hexagonal Ba$_{3}$AlN$_{3}$ (space group P6$_{3}$/m)
functional: HSE06 hybrid DFT
calculated electronic band gap: 1.13 eV

tetragonal PdFeOTe (space group P4/nmm), at 1.5 GPa
functional: DFT (PBEsol)
lowest zone-centre optic mode frequency (negative when imaginary): 34.05 1/cm

tetragonal WNi$_{6}$Zn (space group P4/mmm), under biaxial strain of +2% in the (001) plane
functional: r2SCAN meta-GGA
lowest zone-centre optic mode frequency (negative when imaginary): 136.5 1/cm

Cd2SnO4 (space group Pbam)
functional: HSE06 hybrid DFT
enthalpy of formation: -1.35 eV/atom